Computed values

Ca₂CdSe₃ [Immm] / r2SCAN meta-GGA / lowest optical phonon frequency at Γ (imaginary shown as negative): -65.47 cm-1
PtTe₅ [P2/m], +2.25% [010]/[100] shear strain / DFT (PBEsol) / lowest optical phonon frequency at Γ (imaginary shown as negative): 53.67 cm-1
Hf₄GaSnN₂ [P6̄m2] / MACE-MPA-0 (machine-learned potential) / lowest optical phonon frequency at Γ (imaginary shown as negative): 47.37 cm-1
Pb₃CdSe₄ [C2/m] / r2SCAN meta-GGA / lowest optical phonon frequency at Γ (imaginary shown as negative): 44.78 cm-1